According to PBEsol+DMFT, ordered BaMnNiSb$_{0.5}$As$_{1.5}$ (space group C2) has a highest long-lived on-site d-electron moment in the paramagnetic (PM) phase of 2.832 Bohr magnetons and a largest instantaneous d-shell magnetic moment of 3.190 Bohr magnetons.